When hcp Cd (P6_3/mmc) (at p = 3 GPa) is calculated with PBE+D4, the density of states within about 0.2 eV of the Fermi level is 0.271 states/eV per atom.
When TiTaC2 (R-3m) is calculated with DFT-LDA, the density of states within about 0.2 eV of the Fermi level is 0.294 states/eV per atom, the mean Fermi velocity is 6.800 10⁵ m/s, the Drude plasma energy (mean over directions) is 6.146 eV, the Drude plasma energy (in the basal plane) is 6.090 eV, the Drude plasma energy (along c) is 6.256 eV and the resistivity times mean free path, ρλ (mean over directions) is 9.492 10⁻¹⁶ Ω m².